{"compound": "orthorhombic InMgB₂C₂", "space_group": "Pmm2", "method": "rSCAN", "density of states within about 0.2 eV of the Fermi energy [states/eV per atom]": 0.168}
{"compound": "orthorhombic V₂TaNbSi₄", "space_group": "Pmmm", "system": "under an applied pressure of 4 GPa", "method": "DFT-PBE", "density of states within about 0.2 eV of the Fermi energy [states/eV per atom]": 0.580}
{"compound": "monoclinic Ni₃PtGe₄", "space_group": "Pm", "method": "rSCAN", "density of states within about 0.2 eV of the Fermi energy [states/eV per atom]": 0.307}
{"compound": "monoclinic GaInPSb", "space_group": "Pm", "system": "+1.5% isotropic strain within the (001) plane", "method": "LAK", "density of states within about 0.2 eV of the Fermi energy [states/eV per atom]": 0.034}
{"compound": "tetragonal W₂N", "space_group": "I4₁/amd", "method": "DFT (LDA)", "density of states within about 0.2 eV of the Fermi energy [states/eV per atom]": 0.591}
{"compound": "Cr6RuIrN2", "space_group": "P4/mmm", "system": "+2% biaxial strain in the (001) plane", "method": "DFT-PBE", "density of states within about 0.2 eV of the Fermi energy [states/eV per atom]": 1.334, "energy difference ΔE with respect to the unstrained lattice [meV per atom]": 15.63, "⟨σ∥⟩ (tension positive) [GPa]": 11.05}
{"compound": "monteponite (CdO)", "method": "revTPSS", "remark": "doubtful", "density of states within about 0.2 eV of the Fermi energy [states/eV per atom]": 0.045}
{"compound": "hcp Au", "space_group": "P6₃/mmc", "system": "-1.6% isotropic strain within the (112̄0) plane", "method": "PBE+D3", "density of states within about 0.2 eV of the Fermi energy [states/eV per atom]": 0.305, "average Fermi velocity [10⁵ m/s]": 12.07, "⟨σ∥⟩ (tension positive) [GPa]": -0.772}